m-hafnium oxide, pair made of tantalum replacing hafnium and tin replacing hafnium by HSE (remark: some electrons of Sn_Hf–Ta_Hf(-3) may be the host's own) => total magnetic moment in charge state -3 2 μ_B